Simulation summary

CrY<sub>6</sub>Sb<sub>2</sub> [P-62m, hexagonal] / r2SCAN+rVV10 / worst-axis ρ<sub>0λ</sub> 67.7 ×10⁻¹⁶ Ω m² / current spin polarisation P 46 %
RuNi<sub>3</sub>La<sub>4</sub> [Pmm2, orthorhombic] / r2SCAN / worst-axis ρ<sub>0λ</sub> 35.2 ×10⁻¹⁶ Ω m²